{"formula": "electron-impact appearance of WOCl₄⁺ from gaseous WOCl₄(py), with neutral py and 2 e⁻ as co-products", "case": "py: pyridine", "xc": "r2SCAN-D4//ωB97X-D3(BJ)", "remark": "not checked against measurements", "0 K thermochemical threshold energy [eV]": 11.19}